Computed values

Formula, Case, Method, Remark, Activation barrier with respect to the separately adsorbed reactants [eV]
reaction RhCp(CO)2* + O* → Rh(CO)2* + cyclo[CH(O)CHCHCHCH]* on Rh(111) precovered with 10.2 O per nm², surface cell area 1.57 nm², optB88-vdW//rev-vdW-DF2, "the same calculation in rev-vdW-DF2 missed its lab check on clean surfaces' barriers; the barrier may be far too high, as the path may not begin at the reactant's lowest pose; the layer rearranges into a higher form than its reference, and a lower one may exist; the barrier may be too low, as DFT didn't follow the whole path; only an estimate, as no saddle converged", 2.91
reaction Ru(EtCp)(dmpd)* + O* → Ru(EtCp)* + CH3C(CH2)CHC(CH2)(CH3)O* on Ru(10-15), "dmpd: 2,4-dimethylpentadienyl", rev-vdW-DF2, "this method missed its lab check; the saddle is only one stage's, and another may be higher; a lower path, on which other bonds change too, may exist; the barrier may be far too high, as the path may not begin at the reactant's lowest pose; DFT didn't follow the whole path", 3.38